Calculated properties

We ran HSE06 + SOC on an In₀.₀₆₂₅Al₀.₃₇₅Ga₀.₅₆₂₅As/In₀.₅Al₀.₅As₀.₂₅P₀.₇₅ heterostructure grown on In₀.₃₇₅Al₀.₆₂₅As(001) and found that its conduction band offset of In₀.₅Al₀.₅As₀.₂₅P₀.₇₅ with respect to In₀.₀₆₂₅Al₀.₃₇₅Ga₀.₅₆₂₅As is 0.121 eV, its valence band offset of In₀.₀₆₂₅Al₀.₃₇₅Ga₀.₅₆₂₅As with respect to In₀.₅Al₀.₅As₀.₂₅P₀.₇₅ is 0.448 eV, its computed band gap Eg of In₀.₀₆₂₅Al₀.₃₇₅Ga₀.₅₆₂₅As is 1.37 eV and its computed band gap Eg of In₀.₅Al₀.₅As₀.₂₅P₀.₇₅ is 1.94 eV. When a SrZr₀.₅Sn₀.₅O₃/SrSnO₃ heterostructure grown on KTaO₃(001) is calculated with a dielectric-dependent hybrid + SOC (remark: this method failed a lab check: barrier for electrons), the conduction band offset of SrSnO₃ with respect to SrZr₀.₅Sn₀.₅O₃ is -2.30 eV. When an AlAs₀.₇₅Sb₀.₂₅/In₀.₇₅Al₀.₂₅As heterostructure grown on InP(001) is calculated with HSE06 + SOC, the conduction band offset of In₀.₇₅Al₀.₂₅As with respect to AlAs₀.₇₅Sb₀.₂₅ is -0.538 eV, the valence band offset of AlAs₀.₇₅Sb₀.₂₅ with respect to In₀.₇₅Al₀.₂₅As is -0.0836 eV, the computed band gap Eg of AlAs₀.₇₅Sb₀.₂₅ is 1.50 eV and the computed band gap Eg of In₀.₇₅Al₀.₂₅As is 0.878 eV. When Zn0.3125Cd0.6875Se/Cd0.75Mg0.25S0.8125Se0.125Te0.0625 on InP(001) is calculated with HSE06 + SOC, the conduction band offset of Cd₀.₇₅Mg₀.₂₅S₀.₈₁₂₅Se₀.₁₂₅Te₀.₀₆₂₅ with respect to Zn₀.₃₁₂₅Cd₀.₆₈₇₅Se is 0.196 eV, the valence band offset of Zn₀.₃₁₂₅Cd₀.₆₈₇₅Se with respect to Cd₀.₇₅Mg₀.₂₅S₀.₈₁₂₅Se₀.₁₂₅Te₀.₀₆₂₅ is 0.421 eV, the computed band gap Eg of Zn₀.₃₁₂₅Cd₀.₆₈₇₅Se is 1.56 eV and the computed band gap Eg of Cd₀.₇₅Mg₀.₂₅S₀.₈₁₂₅Se₀.₁₂₅Te₀.₀₆₂₅ is 2.17 eV. We ran HSE06 + SOC on GaAs/In0.4375Al0.5Ga0.0625As on GaAs(001) and found that its conduction band offset of In₀.₄₃₇₅Al₀.₅Ga₀.₀₆₂₅As with respect to GaAs is 0.0991 eV, its valence band offset of GaAs with respect to In₀.₄₃₇₅Al₀.₅Ga₀.₀₆₂₅As is 0.140 eV, its computed band gap Eg of GaAs is 1.30 eV and its computed band gap Eg of In₀.₄₃₇₅Al₀.₅Ga₀.₀₆₂₅As is 1.54 eV. We ran HSE06 + SOC on an In₀.₁₂₅Ga₀.₈₇₅As/Al₀.₈₇₅Ga₀.₁₂₅As heterostructure grown on GaAs(001) and found that its conduction band offset of Al₀.₈₇₅Ga₀.₁₂₅As with respect to In₀.₁₂₅Ga₀.₈₇₅As is 0.314 eV, its valence band offset of In₀.₁₂₅Ga₀.₈₇₅As with respect to Al₀.₈₇₅Ga₀.₁₂₅As is 0.562 eV, its computed band gap Eg of In₀.₁₂₅Ga₀.₈₇₅As is 1.09 eV and its computed band gap Eg of Al₀.₈₇₅Ga₀.₁₂₅As is 1.96 eV. We ran HSE06 + SOC on Al0.25Ga0.75As0.875P0.125/AlAs0.6875P0.3125 on AlAs0.6875P0.3125(001) and found that its conduction band offset of AlAs₀.₆₈₇₅P₀.₃₁₂₅ with respect to Al₀.₂₅Ga₀.₇₅As₀.₈₇₅P₀.₁₂₅ is -0.327 eV, its valence band offset of Al₀.₂₅Ga₀.₇₅As₀.₈₇₅P₀.₁₂₅ with respect to AlAs₀.₆₈₇₅P₀.₃₁₂₅ is 0.543 eV, its computed band gap Eg of Al₀.₂₅Ga₀.₇₅As₀.₈₇₅P₀.₁₂₅ is 1.79 eV and its computed band gap Eg of AlAs₀.₆₈₇₅P₀.₃₁₂₅ is 2.01 eV. When a MgS₀.₉₃₇₅Se₀.₀₆₂₅/Hg₀.₄₃₇₅Zn₀.₅₆₂₅S₀.₄₃₇₅Se₀.₄₃₇₅Te₀.₁₂₅ heterostructure grown on InP(001) is calculated with HSE06 + SOC, the conduction band offset of Hg₀.₄₃₇₅Zn₀.₅₆₂₅S₀.₄₃₇₅Se₀.₄₃₇₅Te₀.₁₂₅ with respect to MgS₀.₉₃₇₅Se₀.₀₆₂₅ is -1.63 eV, the valence band offset of MgS₀.₉₃₇₅Se₀.₀₆₂₅ with respect to Hg₀.₄₃₇₅Zn₀.₅₆₂₅S₀.₄₃₇₅Se₀.₄₃₇₅Te₀.₁₂₅ is -1.49 eV, the computed band gap Eg of MgS₀.₉₃₇₅Se₀.₀₆₂₅ is 4.12 eV and the computed band gap Eg of Hg₀.₄₃₇₅Zn₀.₅₆₂₅S₀.₄₃₇₅Se₀.₄₃₇₅Te₀.₁₂₅ is 0.998 eV. When a Si₀.₁₅₆₂₅Ge₀.₇₅Sn₀.₀₉₃₇₅/Ge heterostructure grown on Ge(001) is calculated with HSE06 + SOC, the conduction band offset of Ge with respect to Si₀.₁₅₆₂₅Ge₀.₇₅Sn₀.₀₉₃₇₅ is -0.0235 eV, the valence band offset of Si₀.₁₅₆₂₅Ge₀.₇₅Sn₀.₀₉₃₇₅ with respect to Ge is 0.0527 eV, the computed band gap Eg of Si₀.₁₅₆₂₅Ge₀.₇₅Sn₀.₀₉₃₇₅ is 0.687 eV and the computed band gap Eg of Ge is 0.716 eV. We ran HSE06 + SOC on an AlAs/Al₀.₇₅Ga₀.₂₅P₀.₆₈₇₅Sb₀.₃₁₂₅ heterostructure grown on GaAs(110) and found that its conduction band offset of Al₀.₇₅Ga₀.₂₅P₀.₆₈₇₅Sb₀.₃₁₂₅ with respect to AlAs is -0.0516 eV, its valence band offset of AlAs with respect to Al₀.₇₅Ga₀.₂₅P₀.₆₈₇₅Sb₀.₃₁₂₅ is -0.457 eV, its computed band gap Eg of AlAs is 1.97 eV and its computed band gap Eg of Al₀.₇₅Ga₀.₂₅P₀.₆₈₇₅Sb₀.₃₁₂₅ is 1.46 eV. We ran HSE06 + SOC on a Zn₀.₅₆₂₅Cd₀.₄₃₇₅Se/Zn₀.₆₂₅Cd₀.₃₁₂₅Mg₀.₀₆₂₅Se heterostructure grown on Zn₀.₆₂₅Cd₀.₃₇₅Se(001) and found that its conduction band offset of Zn₀.₆₂₅Cd₀.₃₁₂₅Mg₀.₀₆₂₅Se with respect to Zn₀.₅₆₂₅Cd₀.₄₃₇₅Se is 0.118 eV, its valence band offset of Zn₀.₅₆₂₅Cd₀.₄₃₇₅Se with respect to Zn₀.₆₂₅Cd₀.₃₁₂₅Mg₀.₀₆₂₅Se is 0.0602 eV, its computed band gap Eg of Zn₀.₅₆₂₅Cd₀.₄₃₇₅Se is 1.80 eV and its computed band gap Eg of Zn₀.₆₂₅Cd₀.₃₁₂₅Mg₀.₀₆₂₅Se is 1.98 eV. We ran a dielectric-dependent hybrid + SOC on a β-Al₀.₅Ga₁.₅O₃/β-Al₁.₂₅In₀.₅Ga₀.₂₅O₃ heterostructure grown on β-Al₁.₂₅In₀.₅Ga₀.₂₅O₃(010) and found that its conduction band offset of β-Al₁.₂₅In₀.₅Ga₀.₂₅O₃ with respect to β-Al₀.₅Ga₁.₅O₃ is -0.0407 eV, its computed band gap Eg of β-Al₀.₅Ga₁.₅O₃ is 5.40 eV and its computed band gap Eg of β-Al₁.₂₅In₀.₅Ga₀.₂₅O₃ is 5.59 eV.